At the r2SCAN meta-GGA level, YMg5Ni2 (space group Immm, No. 71) shows a formation energy per atom of -0.09 eV atom⁻¹. According to r2SCAN meta-GGA, Y4CoPt3 (space group Pmm2, No. 25) has a magnitude of the Co spin magnetic moment with spin-orbit coupling of 1.68 μB and a total spin moment M_spin with spin–orbit coupling (SOC) of 1.16 μB per formula unit. According to r2SCAN meta-GGA, SrGa2(SeO3)4 (space group P-1) has a C44 of 35.8 GPa, a C55 of 37.0 GPa, a C66 of 34.5 GPa, a C14 of -5.2 GPa, a C15 of 2.7 GPa and a C16 of 10.8 GPa. According to r2SCAN meta-GGA, CsK2Tl3F6 (space group C2/m) has a K quadrupolar coupling magnitude of 2.30 MHz and a highest nuclear quadrupole resonance frequency of potassium of 1.18 MHz. At the r2SCAN meta-GGA level, La4Ni3Rh (space group Pmm2) shows a formation energy per atom of -0.40 eV atom⁻¹. According to r2SCAN meta-GGA, CoRuRh2 (space group Pmmm, No. 47) has a Co 3d orbital occupancy per atom of 7.6, a barycentre of the filled part of the Co 3d band referenced to the Fermi energy of -2.71 eV, a Ru 4d orbital occupancy per atom of 7.2, a barycentre of the filled part of the Ru 4d band referenced to the Fermi energy of -3.16 eV, a Rh 4d orbital occupancy per atom of 8.2 and a barycentre of the filled part of the Rh 4d band referenced to the Fermi energy of -3.25 eV. According to r2SCAN meta-GGA, Ba5Ga2 (space group Ibam, No. 72) has a DOS at E_F of 0.30 per eV per atom. According to r2SCAN meta-GGA, LaScZn2 (space group P4/mmm) has a spectral width of the indefinite-permittivity range of 0.00 eV and an interband ε_2 averaged over 800–2500 nm of 30. At the r²SCAN+rVV10 level, the 121Sb Mössbauer spectrum of EuAuSb (space group P63/mmc) shows an isomeric shift of Sb referred to InSb of 1.53 mm/s, an antimony nuclear quadrupole coupling e²Qq of 10.20 mm/s, a zz component of the Sb electric-field-gradient tensor in its principal axis system of -23.3 ×10²¹ V/m² and an EFG asymmetry (Sb) of 0.00. According to r²SCAN+U, KMn2O(HPO4)(PO4) (space group P21/m, No. 11) has a H–O nearest-neighbor distance of 0.97 Å, a P–O nearest-neighbor distance of 1.52 Å, a Mn–O nearest-neighbor distance of 1.91 Å and a K–O nearest-neighbor distance of 2.64 Å. At the r2SCAN meta-GGA level, Y3AuC (space group Pnma) shows a lightness (L*) of 73, an a* of -2, a CIE 1976 b* coordinate of 5 and a chroma (C*_ab) of 5. According to r²SCAN+rVV10, Rb3TlW2S8 (space group P-3m1, No. 164) has a Rb 4p orbital occupancy per atom of 6.0, a Rb 4p-band center vs. VBM (occupied states) of -10.29 eV, a Tl 6s orbital occupancy per atom of 1.8, a Tl 6s-band center vs. VBM (occupied states) of -3.86 eV, a Tl 6p orbital occupancy per atom of 1.1 and a W 5d orbital occupancy per atom of 4.6. At the r2SCAN meta-GGA level, Ti3CoNi2 (space group P4/mmm, No. 123) shows a magnetization M of 0.02 μB per atom. At the r2SCAN meta-GGA level, Pd6Cu2Ag (space group Fmmm, No. 69) shows a bare conduction-electron plasma energy E_p of 5.92 eV, a smallest principal Drude plasma energy ħω_p of 5.49 eV, a first (lowest) plasmon energy of 7.36 eV, a plasmonic quality factor −ε_1/ε_2 at 633 nm of 0.69, a solar-weighted absorptance of an optically thick sample of 30 % and a T_lum (film thickness 10 nm) of 27 %. According to r2SCAN meta-GGA, Ta4VMo3 (space group Pmmm, No. 47) has a modulus of elasticity in shear of 76.3 GPa, a Young modulus of 204 GPa, a Poisson ratio (ν) of 0.34, a ρ_calc of 13.3 g/cm^3, a bulk modulus (K) of 212 GPa and an elastic anisotropy index Aᵁ of 0.31. At the r2SCAN meta-GGA level, Na3IrO4 (space group Cmmm) shows a C11 of 128 GPa, a C12 of 62.8 GPa, a C13 of 59.4 GPa, a C22 of 118 GPa, a C23 of 41.9 GPa and a C33 of 235 GPa.